Computed values

Within MACE-MPA-0 (machine-learned potential), rock-salt silicon carbide [Fm3̄m] is found to have an energy per atom referenced to the R3m structure of 765.3 meV/atom.